First-principles data

amorphous Si3N4 with 4.3 NH2 and 4.3 NH per nm², N atom (bonded to 2 C and Zr; one of 2 alike) of intact adsorbed ZrCp(NMe2)3, coverage 0.86 per nm²; HSE06 ΔSCF on r2SCAN+rVV10 geometries (remark: not checked against measurements; one small patch, and a learned potential made the glass; the surface is metastable, as it has a lower form; partly dissociated, with a bond stretched by over 18%; a bond of the surface opens); XPS chemical shift of N 1s relative to nitrogen bonded to 2 C and Zr in gaseous cyclopentadienyl tris(dimethylamino)zirconium: -0.53 eV
diamond cubic Si, defect pair of a substitutional aluminum impurity and a substitutional nitrogen impurity, charge 0, atom: N with 3 Si at 1.97 Å and 1 Al at 2.12 Å, part of the defect; HSE06 ΔSCF on r2SCAN geometries (remark: such values missed their lab check; one k-point can split like atoms by about 0.3 eV); N 1s core-level binding energy shift relative to substitutional N on the Si site in charge state -1: 1.64 eV
Ru(0001)-(2×2) with 0.25 ML of O in hcp sites, N atom (in C6H18N3Sn; bonded to 2 C and Sn, and to Ru of the surface) of reacted Sn(NMe2)4 (split into C6H18N3Sn (on Ru) and C2H6N (on Ru)), surface coverage 0.99 nm⁻²; RPBE ΔSCF on r2SCAN+rVV10 geometries (remark: not checked against measurements; other products may be lower); work-function-corrected N 1s binding energy shift (adsorbate-free surface Φ added) from N bonded to 2 C and Sn in tetrakis(dimethylamido)tin(IV) vapour: -0.22 eV
a-HfO2 with OH coverage of 6.7 nm⁻², N atom (bonded to 2 C, and to Hf of the surface) of intact adsorbed imidazole, surface coverage 0.84 nm⁻²; r2SCAN ΔSCF on r2SCAN+rVV10 geometries (remark: not checked against measurements; one small patch, and a learned potential made the glass); core-level N 1s binding-energy shift (relative to N bonded to 2 C in gaseous imidazole): -0.31 eV; initial-state part of the N 1s shift (relative to N bonded to 2 C in gaseous imidazole): 1.21 eV; final-state (screening) part of the N 1s shift (relative to N bonded to 2 C in gaseous imidazole): -1.52 eV
amorphous SiO2 with 4.1 OH per nm², N atom (in C5H15N2Si; bonded to 2 C and Si; accepting an H bond from O) of the adsorbed product of the step O-H* + SiMe2(NMe2)2 → O-SiMe(NMe2)2* + CH4, coverage 0.69 per nm²; PBEsol ΔSCF on r2SCAN+rVV10 geometries (remark: not checked against measurements; one small patch, and a learned potential made the glass; the surface is metastable, as it has a lower form; the product may have lower forms); change in N 1s binding energy from that of N bonded to one Si and 2 C in bis(dimethylamino)dimethylsilane vapour: 0.73 eV
Mo(110)-(2×1)-O (θ = 1/2, 3-fold hollow sites), N atom (bonded to H and 2 C, and to Mo of the surface; donating an H bond to O) of intact adsorbed HNMe2, surface coverage 0.89 nm⁻²; RPBE ΔSCF on r2SCAN+rVV10 geometries (remark: not checked against measurements); core-level N 1s binding-energy shift (relative to N bonded to H and 2 C in gaseous HNMe2, after adding the adsorbate-free surface's work function): 0.04 eV
atomistic model 2 of a layer of SiO2 on top of Si3N4, N atom (bonded to 1 H at 1.01 Å and 3 Si at 1.77 to 2.02 Å; 2.6 Å from the defect's centre; 3.0 Å into the amorphous Si3N4 from the interface) at an N dangling bond (backed by two Si) (charge -1; 1.3 Å into the amorphous Si3N4 from the interface) in a stack; r2SCAN ΔSCF on HSE06 geometries (remark: atoms' shifts narrowly missed their lab check; one small model of the interface); E_B − ⟨E_B⟩ for N 1s (average taken inside the amorphous Si3N4 without the defect): -0.64 eV